Calculated properties

Q: What does PET-MAD-S 1.6 (machine-learned potential) give for NbCu in P63/mmc (remark: doubtful: it relaxed to a cell whose proportions differ from the given one's by over 8%)?
A: The volume per atom is 16.4 Å^3/atom.